## Cl-doped In2O3 (Ia-3, 4.17% of O sites substituted, 1.9×10²¹ cm⁻³), periodic array of neutral dopants, at the undoped r2SCAN lattice, site symmetry 1
DFT (r2SCAN) results
remark: not checked against measurements
mean nearest-neighbor distance of Cl: 2.518 Å
shortest nearest-neighbor distance of Cl: 2.398 Å
longest nearest-neighbor distance of Cl: 2.662 Å
displacement of Cl from the lattice site: 0.30 Å
mean nearest-neighbor distance of the replaced atom in the undoped host: 2.188 Å